trigonal GeSi₅ (P3m1)
functional: PET-OMAD-S (machine-learned potential)
C44: 43.69 GPa

rhombohedral ordered AlP₀.₅As₀.₅ (R3̄m)
functional: MACE-MPA-0 (machine-learned potential)
C44: 49.10 GPa
VRH Poisson's ratio: 0.300
longitudinal sound velocity vl (polycrystalline): 6.258 km/s
transverse wave speed cT in a polycrystalline solid: 3.347 km/s
θD from elastic constants: 431.1 K

alpha-cristobalite-like CO2 (P41212)
functional: LDA
C44: 207.1 GPa

trigonal ordered Ga₁.₅Al₀.₅PN (P3m1)
functional: PET-MAD-S 1.6 (machine-learned potential)
C44: 55.34 GPa
VRH Poisson's ratio: 0.268
HV (empirical estimate): 9.561 GPa
longitudinal sound velocity vl (polycrystalline): 6.779 km/s
transverse wave speed cT in a polycrystalline solid: 3.818 km/s
θD from elastic constants: 506.3 K

tetragonal Na₂BaNI (P4/mmm)
functional: PET-OMat-S (machine-learned potential)
C44: 19.11 GPa

GaAlBSb3 (P3m1)
functional: PET-MAD-S 1.6 (machine-learned potential)
C44: 30.97 GPa

hexagonal Na₂Pt (P6₃/mmc)
functional: PET-OMat-S (machine-learned potential)
C44: 8.08 GPa
VRH Poisson's ratio: 0.337
longitudinal sound velocity vl (polycrystalline): 2.651 km/s
transverse wave speed cT in a polycrystalline solid: 1.315 km/s
θD from elastic constants: 157.6 K

rhombohedral ScSbSTe₂ (R3m)
functional: PET-OMat-S+D3(BJ) (machine-learned potential)
C44: 26.82 GPa
VRH Poisson's ratio: 0.244

In3As2Sb (P3m1)
functional: r²SCAN
C44: 22.87 GPa
VRH Poisson's ratio: 0.285
HV (empirical estimate): 3.886 GPa
longitudinal sound velocity vl (polycrystalline): 3.928 km/s
transverse wave speed cT in a polycrystalline solid: 2.153 km/s
θD from elastic constants: 228.2 K

TaAs (I41md)
functional: PBE
C44: 89.20 GPa
VRH Poisson's ratio: 0.276
longitudinal sound velocity vl (polycrystalline): 4.989 km/s
transverse wave speed cT in a polycrystalline solid: 2.775 km/s
θD from elastic constants: 353.5 K

tetragonal CsCdSb (P4/nmm)
functional: PET-OMAD-S (machine-learned potential)
C44: 9.97 GPa
VRH Poisson's ratio: 0.237
longitudinal sound velocity vl (polycrystalline): 2.404 km/s
transverse wave speed cT in a polycrystalline solid: 1.411 km/s
θD from elastic constants: 142.0 K

Cu
functional: PBE
C44: 78.29 GPa
VRH Poisson's ratio: 0.340
longitudinal sound velocity vl (polycrystalline): 4.867 km/s
transverse wave speed cT in a polycrystalline solid: 2.395 km/s
θD from elastic constants: 349.5 K
experimental value: C44 = 75.7 GPa (single crystal, 298 K), Poisson's ratio = 0.343 (annealed), longitudinal speed of sound = 4.76 km/s (293 K, ultrasonic), transverse speed of sound = 2.26 km/s (293 K, isotropic solid), Debye temperature = 345 K (calorimetric)

rhombohedral ordered Ga₀.₈Al₀.₂P₀.₄Sb₀.₆ (R3m)
functional: PET-OMat-S (machine-learned potential)
C44: 28.56 GPa
VRH Poisson's ratio: 0.252
HV (empirical estimate): 4.737 GPa
longitudinal sound velocity vl (polycrystalline): 4.525 km/s
transverse wave speed cT in a polycrystalline solid: 2.605 km/s
θD from elastic constants: 289.5 K

rhombohedral Mg₂SiCO₆ (R32)
functional: SevenNet-l3i5+D3(BJ) (machine-learned potential)
C44: 37.43 GPa
VRH Poisson's ratio: 0.225
longitudinal sound velocity vl (polycrystalline): 6.690 km/s
transverse wave speed cT in a polycrystalline solid: 3.988 km/s
θD from elastic constants: 608.8 K

Al4NPAs2 (R3m)
functional: MACE-MPA-0 (machine-learned potential)
C44: 30.92 GPa

hexagonal RhCo (P6̄m2)
functional: PET-OMat-S (machine-learned potential)
C44: 90.15 GPa
VRH Poisson's ratio: 0.196
longitudinal sound velocity vl (polycrystalline): 5.191 km/s
transverse wave speed cT in a polycrystalline solid: 3.191 km/s
θD from elastic constants: 449.2 K